Relaxed structures from a DFT study of these cases:
- an O vacancy with added H near the interface of Al2O3 on GaN(0001)
- an O vacancy near the interface of Al2O3 on GaN(0001)

They can include metastable forms and reference structures, such as a clean host or a free molecule. Learned potentials proposed many of the starting structures, and made any amorphous part.

A periodic cell (Al52Ga75H5N75O78, charge +3), relaxed in r2SCAN:
285
Lattice="11.4785 0 0 -0.4415 11.47 0 -0.3313 -0.3754 23.6772" pbc="T T T"
N 3.487 0.936 0.003
N 2.579 4.022 0.024
N 8.777 2.466 0.136
N 10.995 4.751 0.126
N 10.127 7.875 0.135
N 7.017 8.543 0.144
N 3.92 9.375 0.147
N 6.584 0.182 0.214
N 0.377 1.706 0.216
N 7.923 5.524 0.206
N 4.806 6.287 0.164
N 0.884 10.165 0.178
N 1.729 7.077 0.259
N 9.217 10.896 0.299
Ga 5.228 1.518 0.695
Ga 2.193 2.232 0.725
Ga 10.511 3.009 0.822
Ga 7.408 3.729 0.766
Ga 4.348 4.492 0.754
Ga 1.27 5.248 0.795
Ga 9.702 6.067 0.816
Ga 3.514 7.584 0.831
Ga 0.385 8.377 0.836
Ga 5.706 9.833 0.803
Ga 2.639 10.674 0.827
Ga 8.343 0.724 0.868
Ga 6.576 6.783 0.852
Ga 8.768 9.07 0.858
Ga 11.002 11.382 0.881
N 5.227 1.464 2.664
N 2.147 2.22 2.681
N 7.431 3.736 2.714
N 4.34 4.503 2.705
N 1.265 5.271 2.733
N 5.682 9.862 2.736
N 8.321 0.695 2.783
N 10.532 2.981 2.752
N 9.668 6.045 2.751
N 6.558 6.801 2.77
N 3.472 7.576 2.755
N 0.386 8.345 2.763
N 8.767 9.089 2.782
N 2.599 10.642 2.752
N 10.987 11.394 2.789
Ga 6.538 0.19 3.371
Ga 3.472 0.963 3.368
Ga 0.39 1.716 3.396
Ga 8.76 2.482 3.401
Ga 5.666 3.233 3.36
Ga 2.581 3.992 3.376
Ga 10.982 4.763 3.401
Ga 7.89 5.518 3.373
Ga 4.785 6.282 3.383
Ga 1.703 7.054 3.396
Ga 10.1 7.823 3.417
Ga 6.997 8.589 3.411
Ga 3.916 9.361 3.397
Ga 0.836 10.121 3.42
Ga 9.208 10.882 3.412
N 6.535 0.182 5.316
N 3.444 0.944 5.315
N 0.37 1.698 5.338
N 8.758 2.472 5.341
N 5.657 3.231 5.305
N 2.56 3.989 5.327
N 10.963 4.755 5.347
N 7.871 5.522 5.317
N 4.773 6.29 5.325
N 1.684 7.046 5.341
N 6.988 8.595 5.347
N 3.891 9.355 5.335
N 9.204 10.879 5.35
N 10.084 7.815 5.355
N 0.808 10.106 5.354
Ga 4.33 4.502 5.946
Ga -0.068 -0.085 5.997
Ga 8.309 0.68 5.961
Ga 5.206 1.451 5.954
Ga 2.124 2.207 5.989
Ga 10.527 2.966 5.986
Ga 7.421 3.741 5.957
Ga 1.244 5.266 5.993
Ga 9.629 6.028 5.972
Ga 6.546 6.8 5.95
Ga 3.447 7.567 5.965
Ga 0.369 8.324 5.999
Ga 8.762 9.096 5.985
Ga 5.654 9.87 5.967
Ga 2.566 10.631 5.98
N 8.307 0.668 7.906
N 5.18 1.447 7.896
N 2.102 2.196 7.947
N 10.522 2.946 7.942
N 7.408 3.733 7.905
N 4.316 4.506 7.889
N 9.604 6.018 7.919
N 6.536 6.811 7.897
N 3.428 7.568 7.915
N 8.764 9.091 7.931
N 5.636 9.876 7.913
N 2.536 10.621 7.928
N -0.068 -0.102 7.952
N 1.222 5.258 7.965
N 0.356 8.308 7.953
Ga 6.528 0.203 8.524
Ga 8.737 2.451 8.53
Ga 5.633 3.224 8.512
Ga 2.57 3.974 8.545
Ga 7.833 5.521 8.542
Ga 4.767 6.295 8.496
Ga 6.979 8.608 8.511
Ga 3.863 9.359 8.54
Ga 3.428 0.92 8.574
Ga 0.349 1.662 8.62
Ga 10.905 4.742 8.558
Ga 1.681 7.049 8.583
Ga 10.066 7.789 8.568
Ga 0.793 10.082 8.616
Ga 9.2 10.881 8.574
N 4.759 6.306 10.434
N 6.509 0.252 10.462
N 3.397 0.904 10.533
N 8.723 2.454 10.47
N 5.608 3.23 10.454
N 2.581 3.964 10.516
N 10.857 4.733 10.532
N 7.778 5.521 10.506
N 10.052 7.755 10.524
N 6.972 8.652 10.455
N 3.842 9.37 10.492
N 9.211 10.886 10.528
N 0.331 1.627 10.627
N 1.692 7.014 10.587
N 0.786 10.014 10.592
Ga 7.374 3.706 11.049
Ga 1.198 5.198 10.995
Ga 5.628 9.946 10.999
Ga 5.154 1.472 11.127
Ga 10.454 2.92 11.111
Ga 4.356 4.539 11.062
Ga 6.49 6.861 11.059
Ga 3.481 7.586 11.092
Ga 8.759 9.111 11.063
Ga 8.281 0.672 11.165
Ga 2.115 2.187 11.164
Ga 9.515 6.011 11.187
Ga 0.321 8.226 11.226
Ga 2.518 10.603 11.217
Ga -0.523 11.267 11.302
H 8.325 0.656 12.705
O 0.967 4.973 12.828
O 5.34 10.16 12.823
O 7.274 3.312 12.874
O 4.733 4.69 12.946
O 6.488 7.384 12.858
O 3.931 7.547 12.921
O 8.999 8.975 12.915
O 4.86 1.672 12.98
O 1.842 2.396 13.021
O 8.945 6.12 13.037
O 10.36 2.952 13.084
O 0.155 7.833 13.132
O -0.298 10.705 13.135
O 2.508 10.848 13.112
Al 8.073 7.665 13.616
Al 5.56 3.179 13.728
Al 0.502 3.481 13.707
Al 5.266 8.59 13.68
Al 8.69 2.831 13.871
Al 4.051 6.06 13.876
Al 0.794 6.363 13.893
Al 4.157 11.134 13.856
Al 10.524 9.19 14.008
Al 1.106 11.034 14.359
Al 2.756 2.323 14.544
O 2.404 6.161 14.63
Al 9.316 5.675 14.712
O 8.621 1.29 14.794
O -0.356 5.354 14.897
O 6.834 8.573 14.868
O 4.253 9.499 14.904
O 4.083 3.418 15.007
O 9.54 7.564 14.991
O 5.503 0.476 15.126
O 8.925 4.019 15.147
O 6.623 2.941 15.216
O 0.642 9.482 15.242
O 0.421 0.689 15.286
O 3.018 0.712 15.277
O 1.283 3.107 15.308
O 9.365 10.193 15.258
Al 10.13 0.457 15.381
O 4.796 6.596 15.395
Al 6.995 1.177 15.645
O 7.525 5.957 15.675
Al 7.827 9.645 15.93
Al 6.37 7.257 16.114
Al 7.391 4.221 16.207
Al 2.742 6.586 16.318
Al 4.454 0.884 16.56
Al 0.565 2.037 16.63
Al 4.114 9.282 16.599
O 7.164 11.081 16.59
Al 4.256 3.933 16.694
Al -0.043 5.278 16.658
O 0.913 6.757 16.722
O 10.278 1.546 16.791
Al 9.495 7.673 16.751
Al 0.905 8.679 16.81
O 2.708 8.282 16.894
O 7.916 8.282 17.09
O 9.856 6.021 17.25
O 6.117 1.477 17.286
O 5.862 4.493 17.296
O 5.35 8.174 17.346
O 3.752 2.378 17.405
O 3.161 5.218 17.393
O 10.672 8.758 17.444
O 0.125 3.737 17.5
O 3.957 10.788 17.524
O 8.426 3.753 17.729
Al 9.399 2.347 18.025
Al 7.058 0.321 18.109
O 1.248 1.543 18.303
Al 9.135 5.112 18.579
O 1.282 9.664 18.655
O 8.418 1.11 18.786
Al 5.108 7.739 19.032
Al 5.878 4.712 19.07
Al 10.318 9.393 19.06
Al 3.518 2.386 19.172
Al 1.525 0.023 19.273
Al 0.468 3.169 19.25
Al 2.958 5.346 19.32
O 7.53 5.602 19.256
O 4.669 6.061 19.325
O 8.706 10.131 19.278
O 5.911 10.721 19.314
O 2.259 3.687 19.41
Al 4.106 10.686 19.405
O -0.626 11.056 19.395
O 3.358 0.598 19.533
O 10.43 2.237 19.462
O 10.611 4.938 19.523
O 1.66 6.684 19.48
O 3.792 8.838 19.492
H 7.404 6.527 19.601
Al 2.077 8.434 19.61
Al 9.823 0.501 19.708
O 4.99 3.326 19.714
O 10.409 7.813 19.915
O 6.604 8.012 19.889
Al 7.188 9.645 19.858
Al -0.045 6.403 19.999
O 1.6 -0.101 21.219
O 0.58 3.501 21.236
O 6.776 2.037 21.347
O 3.132 5.179 21.265
O 3.935 10.645 21.324
O 9.343 0.636 21.433
O 3.508 2.314 21.445
O 1.866 8.741 21.371
O 5.983 4.881 21.496
Al 5.366 2.987 21.605
O 8.931 3.894 21.586
O 7.423 9.664 21.608
O -0.447 6.174 21.706
O 8.144 6.859 21.659
O 4.866 7.682 21.696
O 10.294 9.436 21.74
Al 3.214 0.524 21.765
Al 2.285 3.665 21.806
Al 8.368 2.121 21.943
Al 10.67 4.404 21.924
Al 9.852 7.561 21.898
Al 6.722 8.035 21.932
Al 4.555 5.928 21.997
Al 3.621 9.007 21.979
Al 0.559 9.879 22.017
Al 7.692 5.146 22.051
Al 8.888 10.489 22.173
H 6.291 -0.192 22.87
H 0.016 1.314 22.873
H 1.36 6.705 22.918
N 5.327 2.912 23.634

A periodic cell (Al52Ga75H4N75O78, charge +2), relaxed in r2SCAN:
284
Lattice="11.4785 0 0 -0.4415 11.47 0 -0.3313 -0.3754 23.6772" pbc="T T T"
N 3.469 0.919 0.014
N 7.903 5.526 0.026
N 8.759 2.465 0.126
N 2.554 4.021 0.082
N 10.115 7.888 0.132
N 7 8.553 0.12
N 6.567 0.179 0.221
N 0.365 1.708 0.225
N 10.982 4.76 0.186
N 4.777 6.281 0.174
N 3.903 9.37 0.159
N 0.872 10.16 0.176
N 1.713 7.074 0.271
N 9.209 10.911 0.297
Ga 5.21 1.512 0.7
Ga 2.185 2.218 0.74
Ga 7.394 3.765 0.696
Ga 10.486 3.003 0.826
Ga 4.341 4.483 0.765
Ga 1.255 5.254 0.833
Ga 9.631 6.071 0.759
Ga 6.586 6.764 0.779
Ga 3.503 7.581 0.837
Ga 0.366 8.374 0.835
Ga 8.747 9.079 0.835
Ga 5.696 9.826 0.797
Ga 2.625 10.667 0.832
Ga 8.324 0.731 0.862
Ga 10.991 11.38 0.88
N 5.213 1.459 2.674
N 2.134 2.214 2.697
N 7.421 3.745 2.679
N 4.328 4.5 2.717
N 9.639 6.047 2.718
N 6.551 6.797 2.726
N 5.67 9.859 2.735
N 8.306 0.697 2.781
N 10.516 2.977 2.757
N 1.252 5.272 2.762
N 3.46 7.575 2.763
N 0.373 8.343 2.765
N 8.753 9.095 2.769
N 2.585 10.639 2.76
N 10.975 11.393 2.793
Ga 5.665 3.232 3.346
Ga 6.527 0.186 3.37
Ga 3.462 0.959 3.377
Ga 0.376 1.715 3.4
Ga 8.738 2.488 3.39
Ga 2.571 3.988 3.383
Ga 10.954 4.769 3.385
Ga 7.872 5.518 3.354
Ga 4.785 6.282 3.366
Ga 1.691 7.057 3.402
Ga 10.079 7.819 3.396
Ga 6.985 8.581 3.389
Ga 3.906 9.359 3.397
Ga 0.823 10.118 3.42
Ga 9.191 10.884 3.407
N 6.526 0.18 5.317
N 3.438 0.942 5.326
N 0.36 1.698 5.345
N 8.744 2.469 5.339
N 5.653 3.226 5.301
N 2.552 3.986 5.335
N 10.948 4.755 5.338
N 7.861 5.52 5.306
N 4.769 6.29 5.315
N 1.674 7.046 5.344
N 10.072 7.813 5.341
N 6.977 8.594 5.334
N 3.884 9.354 5.338
N 0.798 10.105 5.356
N 9.189 10.881 5.35
Ga 4.327 4.5 5.937
Ga 6.54 6.801 5.942
Ga -0.081 -0.088 5.993
Ga 8.292 0.679 5.97
Ga 5.203 1.448 5.959
Ga 2.117 2.204 5.993
Ga 10.513 2.969 5.98
Ga 7.413 3.742 5.955
Ga 1.231 5.264 5.985
Ga 9.619 6.028 5.964
Ga 3.44 7.565 5.958
Ga 0.356 8.321 5.991
Ga 8.75 9.093 5.976
Ga 5.648 9.871 5.969
Ga 2.558 10.627 5.982
N -0.078 -0.107 7.947
N 8.286 0.665 7.925
N 5.18 1.443 7.907
N 10.513 2.948 7.941
N 7.404 3.733 7.906
N 4.314 4.503 7.882
N 9.603 6.016 7.915
N 6.534 6.816 7.888
N 3.42 7.566 7.907
N 0.349 8.304 7.944
N 8.758 9.09 7.925
N 5.63 9.882 7.918
N 2.533 10.617 7.929
N 2.1 2.192 7.954
N 1.214 5.254 7.957
Ga 8.731 2.449 8.536
Ga 5.629 3.223 8.515
Ga 2.566 3.98 8.539
Ga 7.83 5.524 8.535
Ga 4.763 6.297 8.482
Ga 6.971 8.614 8.514
Ga 3.862 9.352 8.543
Ga 6.509 0.199 8.577
Ga 3.431 0.914 8.576
Ga 0.339 1.658 8.608
Ga 10.905 4.743 8.566
Ga 1.673 7.043 8.579
Ga 10.062 7.789 8.563
Ga 0.788 10.076 8.608
Ga 9.19 10.879 8.573
N 4.76 6.313 10.407
N 6.471 0.25 10.543
N 3.4 0.892 10.538
N 8.726 2.449 10.479
N 5.61 3.232 10.457
N 2.583 3.969 10.508
N 7.783 5.523 10.497
N 10.055 7.756 10.516
N 6.97 8.662 10.452
N 3.843 9.355 10.487
N 9.204 10.888 10.525
N 0.324 1.616 10.606
N 10.864 4.733 10.55
N 1.681 7.003 10.576
N 0.787 10.004 10.578
Ga 7.379 3.711 11.038
Ga 1.203 5.195 11.028
Ga 6.486 6.862 11.048
Ga 2.11 2.181 11.115
Ga 10.464 2.915 11.117
Ga 4.36 4.554 11.054
Ga 3.471 7.572 11.09
Ga 8.759 9.109 11.056
Ga 5.612 9.917 11.079
Ga 8.274 0.669 11.183
Ga 5.111 1.512 11.196
Ga 9.514 6.019 11.187
Ga 0.323 8.219 11.233
Ga 2.525 10.581 11.206
Ga -0.521 11.253 11.29
H 8.343 0.651 12.722
O 6.506 7.377 12.825
O 7.311 3.337 12.872
O 4.78 4.785 12.899
O 1.037 4.952 12.885
O 3.831 7.489 12.908
O 9.03 8.979 12.899
O 5.277 10 12.897
O 4.66 1.986 13.017
O 1.878 2.338 12.959
O 8.959 6.157 13.03
O 10.425 2.945 13.088
O 0.176 7.807 13.141
O -0.27 10.66 13.105
O 2.522 10.768 13.098
Al 8.063 7.704 13.595
Al 5.616 3.341 13.738
Al 0.611 3.394 13.709
Al 5.228 8.387 13.792
Al 8.748 2.86 13.862
Al 4.01 6.037 13.914
Al 0.81 6.348 13.937
Al 10.536 9.169 14.018
Al 4.11 10.896 13.988
Al 3.036 2.299 14.331
Al 1.125 11.013 14.318
Al 9.313 5.719 14.702
O 8.682 1.327 14.788
O 2.403 6.189 14.77
O 6.914 8.62 14.835
O 5.574 0.449 15.013
O 4.145 3.62 14.983
O -0.369 5.425 14.963
O 9.56 7.598 15.02
O 4.209 9.404 15.002
O 8.962 4.051 15.121
O 5.047 6.813 15.094
O 0.488 0.701 15.187
O 3.14 0.671 15.175
O 6.655 2.975 15.219
O 9.413 10.222 15.219
Al 10.203 0.475 15.339
O 1.452 3.066 15.261
O 0.662 9.48 15.266
Al 7.034 1.186 15.594
O 7.589 5.977 15.693
Al 7.879 9.688 15.896
Al 6.464 7.318 16.112
Al 7.448 4.237 16.233
Al 4.514 0.84 16.499
Al 2.491 6.521 16.493
Al 0.717 2.012 16.573
O 7.226 11.118 16.568
Al 4.335 3.958 16.709
Al -0.207 5.273 16.736
Al 4.079 9.189 16.695
O 10.418 1.495 16.766
Al 9.462 7.673 16.794
O 0.767 6.743 16.891
Al 0.854 8.74 16.878
O 2.642 8.22 16.976
O 7.893 8.333 17.079
O 6.138 1.461 17.219
O 3.803 2.365 17.268
O 5.93 4.53 17.35
O 3.211 5.218 17.426
O 9.739 6.043 17.389
O 5.335 8.075 17.359
O 0.102 3.698 17.468
O 10.612 8.814 17.454
O 3.965 10.767 17.512
O 8.528 3.739 17.665
Al 9.553 2.371 17.947
Al 7.126 0.378 18.083
O 1.499 1.425 18.145
O 1.276 9.638 18.645
O 8.502 1.173 18.723
Al 9.029 5.062 18.725
Al 3.31 2.324 18.96
Al 5.142 7.698 19.073
Al 10.301 9.418 19.089
Al 1.556 -0.006 19.241
Al 5.899 4.644 19.185
Al 0.352 3.422 19.335
O 8.704 10.176 19.317
O 5.938 10.824 19.303
O 10.541 2.229 19.428
O 2.157 3.688 19.353
Al 3.01 5.282 19.384
O 4.686 6.039 19.393
Al 4.144 10.705 19.412
O -0.606 11.081 19.361
O 10.679 4.942 19.483
O 1.704 6.663 19.514
O 3.818 8.851 19.46
O 3.388 0.594 19.575
Al 2.112 8.416 19.596
Al 9.855 0.538 19.698
O 4.793 3.313 19.652
O 7.562 5.168 19.686
O 10.462 7.84 19.925
O 6.563 8.12 19.942
Al 7.168 9.723 19.892
Al -0.012 6.425 20.017
O 1.602 -0.118 21.206
O 6.754 2.113 21.314
O 0.566 3.562 21.29
O 3.079 5.146 21.294
O 3.952 10.634 21.338
O 9.345 0.675 21.415
O 1.871 8.739 21.359
O 5.845 4.81 21.515
O 3.46 2.311 21.551
Al 5.277 2.976 21.588
O 9.001 3.857 21.586
O 8.148 6.928 21.646
O 7.397 9.736 21.641
Al 7.656 5.153 21.702
O -0.484 6.175 21.706
O 4.828 7.666 21.707
O 10.283 9.466 21.731
Al 3.212 0.52 21.755
Al 8.352 2.15 21.929
Al 2.262 3.644 21.88
Al 9.828 7.58 21.892
Al 6.718 8.062 21.885
Al 10.662 4.419 22.017
Al 4.508 5.916 22.004
Al 3.616 9.001 21.991
Al 0.558 9.874 22.01
Al 8.883 10.527 22.168
H 6.273 -0.204 22.878
H 0.005 1.315 22.882
H 1.347 6.689 22.93
N 5.301 2.893 23.648

A periodic cell (Al52Ga75H4N75O78, charge +2), relaxed in HSE06:
284
Lattice="11.4785 0 0 -0.4415 11.47 0 -0.3313 -0.3754 23.6772" pbc="T T T"
N 3.469 0.919 0.016
N 7.902 5.527 0.031
N 8.759 2.466 0.131
N 2.554 4.021 0.083
N 10.115 7.888 0.133
N 7 8.555 0.121
N 6.566 0.18 0.228
N 0.365 1.708 0.232
N 10.984 4.76 0.189
N 4.776 6.284 0.174
N 3.904 9.371 0.158
N 0.871 10.16 0.178
N 1.712 7.075 0.277
N 9.209 10.913 0.295
Ga 5.21 1.513 0.703
Ga 2.184 2.219 0.743
Ga 7.394 3.766 0.697
Ga 10.487 3.004 0.83
Ga 4.339 4.487 0.765
Ga 1.256 5.254 0.836
Ga 9.631 6.071 0.759
Ga 6.585 6.766 0.778
Ga 3.502 7.583 0.837
Ga 0.365 8.374 0.837
Ga 8.747 9.081 0.833
Ga 5.695 9.827 0.8
Ga 2.625 10.668 0.831
Ga 8.324 0.731 0.864
Ga 10.991 11.38 0.882
N 5.212 1.46 2.677
N 2.134 2.215 2.7
N 7.42 3.747 2.68
N 4.327 4.502 2.718
N 9.638 6.048 2.719
N 6.551 6.798 2.726
N 5.668 9.86 2.737
N 8.306 0.698 2.783
N 10.515 2.978 2.76
N 1.252 5.273 2.764
N 3.459 7.577 2.764
N 0.371 8.345 2.767
N 8.752 9.097 2.767
N 2.584 10.64 2.76
N 10.974 11.393 2.794
Ga 5.664 3.234 3.346
Ga 6.527 0.187 3.371
Ga 3.462 0.96 3.377
Ga 0.375 1.716 3.401
Ga 8.737 2.489 3.39
Ga 2.571 3.99 3.384
Ga 10.953 4.771 3.386
Ga 7.871 5.52 3.354
Ga 4.784 6.284 3.366
Ga 1.691 7.058 3.402
Ga 10.078 7.821 3.395
Ga 6.985 8.582 3.389
Ga 3.905 9.36 3.397
Ga 0.822 10.12 3.42
Ga 9.191 10.884 3.407
N 6.525 0.181 5.318
N 3.438 0.943 5.327
N 0.36 1.699 5.346
N 8.742 2.471 5.339
N 5.652 3.228 5.301
N 2.551 3.987 5.336
N 10.947 4.757 5.338
N 7.859 5.522 5.306
N 4.768 6.291 5.315
N 1.674 7.047 5.345
N 10.071 7.815 5.342
N 6.977 8.595 5.334
N 3.883 9.356 5.339
N 0.797 10.107 5.356
N 9.188 10.882 5.351
Ga 4.325 4.502 5.936
Ga 6.539 6.803 5.941
Ga -0.082 -0.086 5.992
Ga 8.291 0.681 5.969
Ga 5.202 1.45 5.959
Ga 2.116 2.206 5.993
Ga 10.512 2.971 5.979
Ga 7.411 3.744 5.953
Ga 1.23 5.265 5.985
Ga 9.618 6.029 5.964
Ga 3.44 7.567 5.959
Ga 0.355 8.322 5.99
Ga 8.749 9.095 5.975
Ga 5.648 9.873 5.968
Ga 2.557 10.629 5.981
N -0.079 -0.105 7.947
N 8.284 0.668 7.925
N 5.179 1.445 7.907
N 10.513 2.951 7.939
N 7.402 3.736 7.904
N 4.312 4.505 7.882
N 9.602 6.017 7.915
N 6.532 6.818 7.888
N 3.419 7.567 7.907
N 0.348 8.305 7.943
N 8.756 9.092 7.924
N 5.629 9.884 7.917
N 2.532 10.619 7.929
N 2.099 2.194 7.955
N 1.212 5.256 7.956
Ga 8.73 2.454 8.53
Ga 5.627 3.225 8.513
Ga 2.564 3.982 8.539
Ga 7.829 5.526 8.533
Ga 4.762 6.298 8.482
Ga 6.969 8.616 8.513
Ga 3.861 9.354 8.541
Ga 6.508 0.2 8.575
Ga 3.429 0.916 8.575
Ga 0.338 1.66 8.607
Ga 10.904 4.745 8.565
Ga 1.671 7.044 8.578
Ga 10.061 7.791 8.56
Ga 0.787 10.077 8.606
Ga 9.189 10.881 8.57
N 4.759 6.313 10.408
N 6.469 0.251 10.542
N 3.398 0.894 10.536
N 8.726 2.458 10.471
N 5.608 3.235 10.455
N 2.58 3.972 10.508
N 10.863 4.736 10.549
N 7.781 5.526 10.495
N 10.053 7.758 10.513
N 6.968 8.666 10.45
N 3.841 9.357 10.485
N 9.203 10.889 10.524
N 0.323 1.618 10.606
N 1.68 7.003 10.575
N 0.788 10.004 10.577
Ga 7.376 3.714 11.036
Ga 1.199 5.197 11.031
Ga 6.485 6.866 11.044
Ga 2.109 2.184 11.114
Ga 10.462 2.918 11.115
Ga 4.358 4.554 11.057
Ga 3.47 7.573 11.086
Ga 8.757 9.11 11.053
Ga 5.608 9.919 11.079
Ga 8.274 0.677 11.169
Ga 5.11 1.514 11.192
Ga 9.512 6.023 11.183
Ga 0.321 8.218 11.231
Ga 2.524 10.583 11.205
Ga -0.521 11.252 11.284
H 8.353 0.686 12.714
O 6.506 7.384 12.82
O 7.306 3.337 12.868
O 4.765 4.779 12.907
O 1.027 4.951 12.889
O 3.833 7.489 12.904
O 9.031 8.976 12.895
O 5.265 10 12.896
O 4.664 1.981 13.011
O 1.884 2.344 12.958
O 8.957 6.163 13.029
O 10.424 2.945 13.085
O 0.176 7.801 13.139
O -0.269 10.652 13.101
O 2.518 10.766 13.1
Al 8.062 7.706 13.592
Al 5.611 3.333 13.739
Al 0.612 3.387 13.705
Al 5.226 8.389 13.791
Al 8.741 2.858 13.859
Al 4.013 6.046 13.912
Al 0.806 6.345 13.943
Al 10.535 9.164 14.015
Al 4.102 10.896 13.995
Al 3.036 2.29 14.334
Al 1.117 10.997 14.315
Al 9.308 5.724 14.7
O 8.688 1.327 14.787
O 2.404 6.188 14.77
O 6.916 8.622 14.829
O 5.577 0.447 15.01
O 4.15 3.597 14.992
O -0.376 5.433 14.971
O 9.554 7.6 15.019
O 4.211 9.404 15.005
O 8.956 4.056 15.111
O 5.051 6.822 15.086
O 0.491 0.689 15.186
O 3.15 0.665 15.174
O 6.663 2.972 15.214
O 9.416 10.221 15.213
Al 10.206 0.471 15.336
O 1.446 3.053 15.259
O 0.653 9.469 15.266
Al 7.038 1.182 15.588
O 7.589 5.979 15.7
Al 7.885 9.686 15.885
Al 6.466 7.324 16.105
Al 7.453 4.235 16.231
Al 4.524 0.834 16.497
Al 2.491 6.512 16.497
Al 0.72 2.002 16.571
O 7.234 11.115 16.556
Al 4.342 3.944 16.715
Al -0.216 5.272 16.741
Al 4.077 9.182 16.696
O 10.428 1.491 16.761
Al 9.455 7.67 16.791
O 0.769 6.732 16.896
Al 0.849 8.726 16.877
O 2.638 8.214 16.972
O 7.889 8.337 17.07
O 6.147 1.451 17.211
O 3.812 2.353 17.277
O 5.935 4.518 17.353
O 3.22 5.211 17.426
O 9.734 6.045 17.395
O 5.333 8.068 17.359
O 0.092 3.695 17.469
O 10.608 8.802 17.459
O 3.972 10.761 17.512
O 8.538 3.736 17.661
Al 9.569 2.371 17.941
Al 7.137 0.369 18.073
O 1.501 1.422 18.146
O 1.267 9.63 18.648
O 8.515 1.166 18.708
Al 9.03 5.054 18.726
Al 3.305 2.32 18.962
Al 5.141 7.701 19.074
Al 10.312 9.416 19.095
Al 1.558 -0.009 19.243
Al 5.9 4.643 19.185
Al 0.35 3.424 19.334
O 8.712 10.171 19.33
O 5.944 10.824 19.297
O 10.544 2.228 19.428
O 2.154 3.684 19.355
Al 3.022 5.272 19.387
O 4.691 6.04 19.393
Al 4.147 10.703 19.408
O -0.604 11.081 19.365
O 10.68 4.945 19.482
O 1.709 6.659 19.521
O 3.816 8.852 19.457
O 3.386 0.589 19.573
Al 2.11 8.413 19.598
Al 9.856 0.537 19.698
O 4.783 3.325 19.655
O 7.564 5.157 19.687
O 10.477 7.844 19.937
O 6.558 8.129 19.946
Al 7.171 9.726 19.897
Al -0.008 6.423 20.022
O 1.606 -0.123 21.207
O 6.755 2.132 21.322
O 0.568 3.57 21.29
O 3.087 5.139 21.295
O 3.953 10.634 21.335
O 9.337 0.677 21.413
O 1.875 8.74 21.36
O 5.847 4.815 21.519
O 3.462 2.308 21.552
Al 5.276 2.984 21.596
O 9.003 3.859 21.595
O 8.148 6.928 21.646
O 7.4 9.735 21.643
Al 7.657 5.152 21.707
O -0.486 6.174 21.707
O 4.827 7.667 21.709
O 10.286 9.467 21.738
Al 3.212 0.517 21.755
Al 8.35 2.154 21.936
Al 2.265 3.643 21.879
Al 9.829 7.58 21.894
Al 6.719 8.062 21.887
Al 10.663 4.422 22.02
Al 4.511 5.917 22.005
Al 3.617 9.003 21.99
Al 0.561 9.872 22.012
Al 8.885 10.528 22.165
H 6.273 -0.205 22.887
H 0.005 1.316 22.891
H 1.342 6.689 22.939
N 5.3 2.895 23.655
